DFT results

Si0.5Ge0.5(100)-(2×1), with one H on each dimer atom, then modified (added O: 0.8 per nm²), recoil ejection of SiO from the surface, kick along the outward normal to the group SiO as a whole with ligands that it shared with its neighbours, which has 3 Si-Ge and 1 O-Si bonds to the surface and whose Si lies 2.83 Å below the highest atom, 1.22 nm² cell at 0 K, one trajectory after a recoil of 10.31 eV
functional: r2SCAN molecular dynamics
magnetic moment within the SiO's atomic spheres (at 87.3 fs): 0.20 μB
magnetic moment within the SiO's atomic spheres (at 105.3 fs): 0.14 μB
magnetic moment within the SiO's atomic spheres (at 123.3 fs): 0.07 μB
magnetic moment within the SiO's atomic spheres (at 142.8 fs): 0.01 μB
magnetic moment within the SiO's atomic spheres (at 162.3 fs): 0.00 μB